First-principles data

Na4MgCl6 [R-3c, rhombohedral] by r2SCAN -> shear modulus 7 GPa, Young's modulus 18 GPa
LiSr5Ag5Mn(AsO4)6 [P1, triclinic] by HSE06 -> theoretical least direct gap 2.59 eV
SrLa3Al4O12 (1 0 0) surface [Im-3m, cubic] by r2SCAN -> surface energy 1.50 J/m²
Na4Mg3CdH12 [P21/c, monoclinic] by HSE06 -> theoretical band gap with spin-orbit coupling 3.25 eV
Sr3Sb2O6 [R-3, rhombohedral] by r2SCAN -> density 5.20 g/cm³, energy above competing phases 33 meV/atom, cohesive energy 4.90 eV/atom
Gd3InO6 [R-3, rhombohedral] by r2SCAN -> net moment 0.00 μB per atom
Sr4ON (1 1 1) surface [P2/m, monoclinic] by PET-MAD, on structures that it relaxed and DFT didn't (remark: on (111), N next to Sr, H to N) -> energy of NH3's fragments side by side by a learned potential, which relaxed the structures -1.62 eV
CdPtO2(OH)2 [C2/m, monoclinic] by r2SCAN -> bulk modulus 110 GPa
Ba4Zr2Nb10O17F2 (0 0 1) surface [I4/mmm, tetragonal] by r2SCAN -> work function 2.65 eV
KBiO3 [P-31c, trigonal] by the study of doping limits (r²SCAN, against HSE06's band edges) -> n-type doping limit below the conduction-band bottom -1.40 eV, p-type doping limit above the valence-band top 2.12 eV
GaAl7Sb8 [P3m1, trigonal] by HSE06 -> theoretical band gap 1.32 eV
BaZr5TlN [Pmmn, orthorhombic] by PBEsol -> shear modulus 28 GPa, Young's modulus 69 GPa
Sr10(AsO4)6(O2) [P-6] by derived from HSE06, and from the study of self-trapping (r²SCAN+rVV10, with the carrier's self-interaction removed), with any spin-orbit correction -> theoretical band gap, with any spin-orbit shift, less the depth of the self-trapped hole's level 0.98 eV
CaSc22TcSe24S24 [P1, triclinic] by r2SCAN (remark: the magnetic order is undecided) -> net moment 0.04 μB per atom
Ge7Se12F4 [P-4, tetragonal] by HSE06 -> theoretical least direct gap 2.72 eV
CuUO2Cl4 [P-1, triclinic] by r2SCAN -> density 4.35 g/cm³, energy above competing phases 59 meV/atom, cohesive energy 4.39 eV/atom
La2CrO6 [C2/c, monoclinic] by r²SCAN+U -> energy of formation -3.02 eV per atom
CsAgI2 [Cmcm, orthorhombic] by r²SCAN+rVV10 -> density 5.16 g/cm³, energy above competing phases 9 meV/atom, cohesive energy 2.75 eV/atom
Li4RhH5 (0 0 1) surface [I4/m, tetragonal] by r2SCAN -> surface energy 0.52 J/m²
NdUO4 [I41/amd] by r2SCAN -> density 9.19 g/cm³, energy above competing phases 57 meV/atom
Ti3Mo2Tc2 (0 4 1) surface [Cmcm, orthorhombic] by r2SCAN -> surface energy 2.80 J/m²
Cu3WO6 [Pa-3, cubic] by HSE06 -> largest atomic moment 0.74 μB, magnetisation 0.00 T, lead of parallel spins over the best other order -5 meV per magnetic atom
ZnUO4 [Pbcn, orthorhombic] by r2SCAN -> energy of formation -2.69 eV per atom
CaZr8Mo4Sn3B20 [P-31m, trigonal] by r2SCAN -> volume 12.6 Å³ per atom
Rh3Ir (30-31) surface [P63/mmc, hexagonal] by r2SCAN -> work function 5.14 eV
PrCu16Zn7AlGe7S32 [P1] by B3LYP -> density 4.08 g/cm³, energy above competing phases 32 meV/atom
NaTa3N4 [P-3m1, trigonal] by r2SCAN -> volume 11.2 Å³ per atom
PaPt3 [Pm-3m, cubic] by r2SCAN -> volume 18.1 Å³ per atom
Ba6Cm2Mo3O18 [P-1, triclinic] by r²SCAN+U -> volume 15.7 Å³ per atom
Ba3Sr4Ge13 [P21/m, monoclinic] by r2SCAN -> bulk modulus 45 GPa
Mg3ZnO4 [P4/mmm, tetragonal] by HSE06 -> theoretical band gap 4.53 eV
Sc4PbBi3 [Pm-3m], interstitial H by r²SCAN+rVV10 -> binding energy of one added H atom -0.29 eV, volume that one added H atom takes up 3.8 Å³, change of the cell's net moment with one H atom added 0.00 μB